DFT results

formula	symmetry	system	theory	remark	result
gaseous ZnMe(OtBu)	-	name: (tert-butoxo)(methyl)zinc	B2GP-PLYP-D3(BJ)//ωB97X-D3(BJ)	not checked against measurements	vertical ionization energy 9.22 eV; adiabatic ionization energy 8.80 eV
CuAu-I ordered GaInAs2	P-4m2	carbon in an interstitial position, ordered phase of the alloy, lowest-energy point on the hopping path	HSE06 hybrid DFT	a rival form or path lies close; not checked against measurements	lowest principal value of the elastic dipole (positive if it expands the crystal) (charge +2, Fermi level at the valence band top) -1.9 eV; middle principal value of the elastic dipole (positive if it expands the crystal) (charge +2, Fermi level at the valence band top) 7.1 eV; highest principal value of the elastic dipole (positive if it expands the crystal) (charge +2, Fermi level at the valence band top) 17.5 eV
gaseous HCHO	-	name: formaldehyde	r²SCAN-D4//ωB97X-D3(BJ)	this method's mean absolute error is over its lab check's limit	vertical ionization energy 10.67 eV
carbon (C)	Fd-3m	manganese in an interstitial position	r2SCAN meta-GGA	-	distance from the Mn atom to its nearest neighbour, C (charge +1) 1.74 Å; distance from the Mn atom to its nearest neighbour, C (charge 0) 1.74 Å; distance from the Mn atom to its nearest neighbour, C (charge -1) 1.72 Å; distance from the Mn atom to its nearest neighbour, C (charge -2) 1.71 Å
amorphous SiO2 with a surface OH concentration of 4.1 per nm²	-	reaction O-SiPh(OMe)2* + H2O → O-SiPh(OH)(OMe)* + MeOH (co-reactant's ligand exchange; following O-H* + SiPh(OMe)3 → O-SiPh(OMe)2* + MeOH; the grafted Si is bonded to one O of the surface), lateral cell area of 1.45 nm²	RPBE//r²SCAN+rVV10	r2SCAN+rVV10 missed its lab check on barriers; a higher saddle may lie on the way; one patch of a glass that a learned potential made	activation barrier (from the adsorbed state) 1.63 eV; transition-state energy (relative to the separated reactants) 1.53 eV; reverse barrier (from the adsorbed products) 1.21 eV
reaction Rh(cyclo[CH2CHCHCHCHCH])(MeCp)* → Rh(MeCp)* + cyclo[CH2CHCHCHCHCH]* on Rh(211)	-	-	harmonic transition-state theory on rev-vdW-DF2	this method missed its lab check on barriers; a bond is so stretched that an adsorbate may be little more than its pieces	log10 of the forward rate constant in s⁻¹ (200 °C) 9.0; log10 of the forward rate constant in s⁻¹ (300 °C) 9.8; log10 of the forward rate constant in s⁻¹ (400 °C) 10.3
bare Ru(0001)	-	Cl atom (in Cl4Mo; bonded to Mo, and to 2 Ru of the surface; one of 2 alike) of the adsorbed product of the step MoCl5 → MoCl4* + Cl*, coverage 0.99 per nm²	RPBE ΔSCF on r²SCAN+rVV10 geometries	its lab check passed, but had no case like this; the product may have lower forms	core-level Cl 2p3/2 binding energy (from the Fermi level, calibrated to one measured line) 199.05 eV
surface reaction MoO2Cl2(ads) + Zn(ads) → MoO2Cl(ads) + ZnCl(ads) on Mo(110)	-	-	rev-vdW-DF2	this method puts whole depositions too far uphill	reaction energy (each species adsorbed separately) 0.26 eV